DFT results

Calculations on a Pd-for-Zn substitution (Pd(Zn)) in zinc monoxide (charge 0, spin 1, about Cs symmetry, nucleus: O with 4 Zn at 1.98 to 2.00 Å, 3.06 Å from the atom with the most spin) with hybrid DFT (HSE06) yield a site-projected net spin of p character (PAW sphere) of 0.011 electrons.

With DFT (r2SCAN), we obtain for a free-standing 1.25 nm thick (101) film of orthorhombic iridium monosilicide (Pnma) (atomic layers: 18, termination: Ir on Si (both faces), unrelaxed first interlayer spacing: 0.21 Å, temperature: 300 K, current direction: [010]) (remark: not checked against measurements; magnetic here, unlike the bulk, perhaps spuriously; functionals differ widely on its moments) a Sharvin conductance per unit width with E_F shifted by -0.2 eV of 9.49 G₀/nm, a Sharvin conductance per unit width with E_F shifted by -0.1 eV of 10.8 G₀/nm, a Sharvin conductance per unit width with E_F shifted by +0.1 eV of 9.62 G₀/nm and a Sharvin conductance per unit width with E_F shifted by +0.2 eV of 9.56 G₀/nm.

Calculations on hydrogen interstitial (H_i) in low-density amorphous InGaZnO4, density 5.53 g/cc (site-averaged value) with r2SCAN + transition-state theory (remark: a learned potential made the glass; not checked against measurements; in r2SCAN it would probably ionise first at some sites) yield a log10(k/s⁻¹) of the lowest-barrier metal-to-metal H hop at 100 °C, q = -1 of 2.0, a log10(k/s⁻¹) of the lowest-barrier metal-to-metal H hop at 250 °C, q = -1 of 5.1 and a log10(k/s⁻¹) of the lowest-barrier metal-to-metal H hop at 400 °C, q = -1 of 6.9.

Calculations on a Cd-for-Ge substitution (Cd(Ge)) in rutile germanium oxide (ground-state structure at each charge state q) with DD-r2SCAN (remark: not checked against measurements) yield a trace of the relaxation volume tensor for q = -1, E_F at the VBM of 13.2 Å3 and a trace of the relaxation volume tensor for q = -1, E_F at the CBM of 4.8 Å3.